Relaxed structures from a DFT study of AsH3 adsorbed on a free monolayer of WSe2

They can include metastable forms and reference structures, such as a clean host or a free molecule. Learned potentials proposed many of the starting structures, and made any amorphous part.

A slab (AsH3Se32W16), relaxed in r2SCAN+rVV10 with the first atom held:
52
Lattice="13.1999 0 0 -6.5999 11.4314 0 0 0 20" pbc="T T F"
Se 1.65 0.953 5
Se 4.951 0.953 4.999
Se 8.25 0.954 5
Se 11.549 0.954 4.999
Se 0 3.813 4.999
Se 3.3 3.813 4.999
Se 6.6 3.812 5
Se 9.9 3.812 5
Se -1.65 6.67 5
Se 1.65 6.67 5.001
Se 4.95 6.67 5
Se 8.25 6.67 5
Se -3.3 9.527 5
Se 0 9.527 5
Se 3.3 9.527 5
Se 6.601 9.527 5
W -0.001 1.907 6.663
W 3.302 1.908 6.662
W 6.6 1.906 6.665
W 9.9 1.907 6.665
W -1.65 4.764 6.665
W 1.65 4.764 6.665
W 4.95 4.765 6.665
W 8.25 4.765 6.665
W -3.3 7.623 6.665
W 0 7.622 6.665
W 3.3 7.622 6.665
W 6.6 7.622 6.664
W -4.949 10.478 6.666
W -1.651 10.48 6.664
W 1.65 10.48 6.665
W 4.951 10.48 6.664
Se 1.651 0.957 8.323
Se 4.949 0.954 8.329
Se 8.25 0.954 8.329
Se 11.55 0.954 8.329
Se 0 3.811 8.329
Se 3.3 3.811 8.329
Se 6.6 3.812 8.329
Se 9.9 3.812 8.329
Se -1.65 6.67 8.329
Se 1.65 6.669 8.329
Se 4.95 6.67 8.329
Se 8.25 6.67 8.329
Se -3.299 9.527 8.331
Se -0.001 9.528 8.329
Se 3.301 9.528 8.329
Se 6.599 9.526 8.329
H 0.048 0.244 11.352
As -5.191 11.108 11.711
H 1.988 1.066 11.897
H -5.561 11.009 13.181

A slab (AsH3Se32W16), relaxed in r2SCAN+rVV10 with the first atom held:
52
Lattice="13.1999 0 0 -6.5999 11.4314 0 0 0 20" pbc="T T F"
Se 1.65 0.953 5
Se 4.949 0.953 5
Se 8.249 0.953 5.001
Se 11.548 0.952 5
Se -0.001 3.811 5
Se 3.3 3.81 5
Se 6.599 3.81 5.001
Se 9.899 3.81 5.001
Se -1.651 6.668 5.001
Se 1.649 6.668 5.001
Se 4.949 6.668 5.001
Se 8.249 6.668 5.001
Se -3.3 9.525 5
Se -0.001 9.526 5.001
Se 3.299 9.526 5.001
Se 6.598 9.525 5
W -0.002 1.906 6.663
W 3.301 1.906 6.666
W 6.599 1.905 6.665
W 9.899 1.905 6.665
W -1.651 4.763 6.665
W 1.649 4.763 6.665
W 4.949 4.763 6.665
W 8.249 4.763 6.666
W -3.301 7.621 6.666
W -0.001 7.621 6.666
W 3.299 7.621 6.666
W 6.599 7.621 6.665
W -4.951 10.476 6.662
W -1.651 10.479 6.665
W 1.649 10.479 6.666
W 4.95 10.479 6.665
Se 1.647 0.95 8.323
Se 4.949 0.952 8.331
Se 8.249 0.953 8.33
Se 11.55 0.953 8.33
Se 0 3.81 8.33
Se 3.3 3.811 8.33
Se 6.599 3.81 8.33
Se 9.899 3.81 8.33
Se -1.651 6.668 8.33
Se 1.649 6.668 8.33
Se 4.949 6.668 8.33
Se 8.249 6.668 8.33
Se -3.301 9.527 8.33
Se -0.001 9.527 8.33
Se 3.3 9.526 8.33
Se 6.6 9.526 8.329
H 1.368 2.541 11.415
As 2.628 1.752 11.715
H 1.844 0.459 11.831
H 2.505 2.021 13.206

A slab (AsH3Se32W16), relaxed in r2SCAN+rVV10 with the first atom held:
52
Lattice="13.1999 0 0 -6.5999 11.4314 0 0 0 20" pbc="T T F"
Se 1.65 0.953 5
Se 4.951 0.953 5
Se 8.25 0.953 5.002
Se 11.549 0.953 5
Se -0.001 3.812 5
Se 3.3 3.812 5
Se 6.6 3.811 5.002
Se 9.9 3.811 5.002
Se -1.65 6.669 5.002
Se 1.649 6.67 5.002
Se 4.949 6.669 5.001
Se 8.25 6.669 5.001
Se -3.3 9.527 5.001
Se 0 9.527 5.002
Se 3.299 9.527 5.002
Se 6.6 9.527 5.001
W -0.002 1.907 6.663
W 3.302 1.907 6.663
W 6.599 1.906 6.666
W 9.9 1.906 6.666
W -1.65 4.764 6.666
W 1.65 4.764 6.665
W 4.95 4.764 6.665
W 8.25 4.764 6.666
W -3.3 7.622 6.666
W 0 7.622 6.667
W 3.3 7.622 6.666
W 6.6 7.621 6.665
W -4.95 10.478 6.666
W -1.651 10.479 6.666
W 1.65 10.48 6.667
W 4.95 10.48 6.665
Se 1.651 0.956 8.323
Se 4.949 0.953 8.331
Se 8.25 0.954 8.331
Se 11.55 0.954 8.33
Se 0 3.811 8.33
Se 3.3 3.811 8.33
Se 6.6 3.811 8.33
Se 9.9 3.811 8.331
Se -1.651 6.669 8.331
Se 1.65 6.669 8.33
Se 4.95 6.669 8.33
Se 8.25 6.669 8.331
Se -3.3 9.527 8.332
Se -0.001 9.527 8.331
Se 3.301 9.527 8.331
Se 6.6 9.525 8.33
H 13.135 0.072 11.229
As -5.267 11.206 11.741
H 1.645 1.254 11.87
H -5.755 11.133 13.178
